| Crystal | Symmetry | System | Method | Result |
|---|---|---|---|---|
| NbTe2 | - | 2D slab | PBE | mean nearest-neighbour (NN) spacing 2.808 Å; thickness between the outermost atoms 3.708 Å; lattice parameter a 3.653 Å; mean distance between the niobium site and the 6 closest atoms 2.808 Å |
| HfZrSe4 | I-4m2 | uniaxial ε_[001] = +3%, ε_⊥ = 0 | PBEsol | mean nearest-neighbour (NN) spacing 2.637 Å; minimum distance from Zr to its nearest neighbors 2.642 Å; maximum first-shell Zr–neighbour separation r_max 2.667 Å |
| SrPtSb | P-6m2 | on the lattice of BaPtSb | PBEsol | mean nearest-neighbour (NN) spacing 2.935 Å; mean distance between the strontium site and the 12 closest atoms 3.567 Å |
| RbAu5 | P6/mmm | [1-100], [11-20] shear strain component = +1.8% | r2SCAN | mean nearest-neighbour (NN) spacing 2.886 Å; minimum distance from Au to its nearest neighbors 2.790 Å; maximum first-shell Au–neighbour separation r_max 2.945 Å |
| Hf2CN | Pmmn | -2.4% biaxial strain in the (100) plane, other dimensions held | PBE | mean nearest-neighbour (NN) spacing 2.243 Å; minimum distance from N to its nearest neighbors 2.243 Å; maximum first-shell N–neighbour separation r_max 2.309 Å |
| Ca3AsSb | Pmm2 | +2% (001) biaxial strain, out-of-plane dimension fixed | PBE | mean nearest-neighbour (NN) spacing 3.042 Å; minimum distance from As to its nearest neighbors 2.988 Å; maximum first-shell As–neighbour separation r_max 3.080 Å |
| Fe3ZnC | Pm-3m | +1.6% (001) biaxial strain, out-of-plane dimension fixed | PBE | mean nearest-neighbour (NN) spacing 2.065 Å; minimum distance from C to its nearest neighbors 1.892 Å; maximum first-shell C–neighbour separation r_max 1.922 Å |
| BSb | - | 2D slab, +1% in-plane biaxial strain | PBEsol | mean nearest-neighbour (NN) spacing 2.158 Å; thickness between the outermost atoms 0.000 Å; minimum distance from Sb to its nearest neighbors 2.158 Å; maximum first-shell Sb–neighbour separation r_max 2.158 Å |
| TiNbSi4 | F222 | +1.5% uniaxial strain along [001], other dimensions held | PBEsol | mean nearest-neighbour (NN) spacing 2.560 Å; minimum distance from Nb to its nearest neighbors 2.600 Å; maximum first-shell Nb–neighbour separation r_max 2.792 Å |
| CaZrNi6B | P4mm | using the CaZrPt6B cell parameters | PBEsol | mean nearest-neighbour (NN) spacing 2.410 Å; average distance from the Ni site to its first coordination shell 2.769 Å |
| PbGeP2 | P3m1 | using the PbSiP2 cell parameters | PBE+D3(BJ) | mean nearest-neighbour (NN) spacing 2.404 Å; mean distance between the germanium site and the 4 closest atoms 2.361 Å |
| Ca4SnPbO8 | P2/m | -3% (100) biaxial strain, out-of-plane dimension fixed | r2SCAN | mean nearest-neighbour (NN) spacing 2.161 Å; minimum distance from O to its nearest neighbors 2.011 Å; maximum first-shell O–neighbour separation r_max 2.460 Å |
| Ag2FCl | R-3m | on the lattice of Ag2FBr | PBE | mean nearest-neighbour (NN) spacing 2.658 Å; mean distance between the chlorine site and the 6 closest atoms 2.825 Å |
| β-TeO3 | - | [0001], [11-20] shear strain component = +3.38% | PBEsol | mean nearest-neighbour (NN) spacing 1.929 Å; minimum distance from O to its nearest neighbors 1.919 Å; maximum first-shell O–neighbour separation r_max 1.950 Å |
| TiPtSe4 | P-3m1 | +2% (0001) biaxial strain, out-of-plane dimension fixed | rev-vdW-DF2 | mean nearest-neighbour (NN) spacing 2.567 Å; minimum distance from Se to its nearest neighbors 2.528 Å; maximum first-shell Se–neighbour separation r_max 2.607 Å |
| Sb4Se3Te3 | - | 2D slab, +3% in-plane biaxial strain | PBE | mean nearest-neighbour (NN) spacing 2.926 Å; thickness between the outermost atoms 7.368 Å; minimum distance from Te to its nearest neighbors 3.025 Å; maximum first-shell Te–neighbour separation r_max 3.163 Å |